GaN(101̄0) surface with one OH on every surface Ga atom and one H on every surface N atom, etch step *Ga + *NH + HCl(g) + H2O(g) → *Ga-Cl + *NH-H + H2O(g) (HCl splitting its H-Cl bond over Ga and NH, with H2O as the proton's relay), 0.99 nm² cell | RPBE//r²SCAN+rVV10 (remark: not checked against measurements) | co-adsorption energy of both molecules before reaction (negative if bound) -0.14 eV | reaction energy (from the separated reactants to the separated products) 1.69 eV | reaction energy (from the separated reactants to the adsorbed products, before desorption) 1.73 eV | desorption energy of the gaseous product -0.04 eV
HfSiO₄ in non-crystalline form, reaction Hf-O + HCl → Hf-Cl + H-O of one molecule with one Hf-O bond, at one 1.99 Å bond picked for a low transition state, with the attacked Hf bonded to 5 O, and the leaving O to 1 Si and 1 Hf at an angle of 109° to the bond | r²SCAN on r²SCAN+rVV10 geometries (remark: not checked against measurements; a learned potential made the glass; the search is unsure in glasses with a metal) | energy of the molecule beside the bond before it reacts (relative to the free gas and the empty glass) -0.20 eV
2H-WSe2 (P63/mmc) with Re on 4.17% of the W sites (6.7×10²⁰ cm⁻³), bulk layered crystal, periodic array of neutral dopants, at the undoped r2SCAN+rVV10 lattice, site symmetry mm2, no spin-orbit coupling | r²SCAN on r²SCAN+rVV10 geometries (remark: not checked against measurements; another form is close in energy, and other methods may prefer it; other states lie between the host-like edges) | calculated gap between the doped cell's filled and empty bands (at the sampled k-points) 0.062 eV
trisilylamine adsorbed on bare Cu(111), coverage 1.14 per nm², intact | r²SCAN+rVV10 | net Bader charge on the adsorbate -0.18 e | work function change on adsorption -0.75 eV